Computed values

We ran r²SCAN+rVV10 on a gain peak (mostly the antisymmetric deformation of CH3 bonded to C) in the infrared difference spectrum (after less before, reacting groups only, field normal to the surface, 20 cm-1 line width) of the step O-H* + Hf(OiPr)4 → O-Hf(OiPr)3* + iPrOH on OH-terminated α-cristobalite SiO2(101) with 4.9 single Si-OH groups per nm² (1.6 nm² supercell) (remark: not checked against measurements; the product may have lower forms) and found that its IR intensity gained per cell (single-line equivalent at equal height) is 11 km/mol. We ran r²SCAN+rVV10 on a gain peak (mostly the scissor of NH2 bonded to two Hf) in the infrared difference spectrum (after less before, reacting groups only, field normal to the surface, 20 cm-1 line width) of the step N-H* + HfCl4 → N-HfCl3* + HCl on aminated monoclinic HfO2(001) covered with bridging NH2 (3.8 per nm²) and bridging OH (3.8 per nm²) (1.1 nm² supercell) (remark: not checked against measurements; the product may have lower forms) and found that its IR intensity gained per cell (single-line equivalent at equal height) is 5.4 km/mol. When a gain peak (mostly the antisymmetric C-H stretch of CH3 bonded to Pt; the lower in wavenumber of 2 such) in the infrared difference spectrum (after less before, reacting groups only, field normal to the surface, 20 cm-1 line width) of the step Pt(MeCp)Me3 → C9H15Pt* + H* (Pt(MeCp)Me3 dissociates at a C-H bond of the ring's methyl) on Ru(0001), with a quarter layer of O in hcp hollows (2×2) (1.0 nm² supercell) is calculated with r²SCAN+rVV10 (remark: not checked against measurements; the product may have lower forms), the IR intensity gained per cell (single-line equivalent at equal height) is 15 km/mol. When a gain peak (mostly the As-H stretch of AsH2 bonded to Si) in the infrared difference spectrum (after less before, reacting groups only, field normal to the surface, 20 cm-1 line width) of the step AsH3(g) → AsH2* + H* (at the two atoms of one dimer (bare Si and bare C)) on clean (2 × 1) Si(001) surface (2.4 nm² supercell) is calculated with r²SCAN+rVV10 (remark: not checked against measurements; the product may have lower forms), the IR intensity gained per cell (single-line equivalent at equal height) is 3.4 km/mol. We ran r²SCAN+rVV10 on a gain peak (mostly the antisymmetric C-H stretch of CH3 bonded to Pt) in the infrared difference spectrum (after less before, reacting groups only, field normal to the surface, 20 cm-1 line width) of the step Pt(MeCp)Me3 → C9H15Pt* + H* (Pt(MeCp)Me3 dissociates at a C-H bond of the ring's methyl) on bare Ir(111) (1.0 nm² cell) (remark: not checked against measurements; the product may have lower forms) and found that its IR intensity gained per cell (single-line equivalent at equal height) is 26 km/mol. When a gain peak (mostly the wag of CH2 bonded to C and three Mo) in the infrared difference spectrum (after less before, reacting groups only, field normal to the surface, 20 cm-1 line width) of the step ZnEt2 → ZnEt* + Et* on bare Mo(110) (1.1 nm² cell) is calculated with r²SCAN+rVV10 (remark: not checked against measurements; the product may have lower forms), the IR intensity gained per cell (single-line equivalent at equal height) is 1.5 km/mol.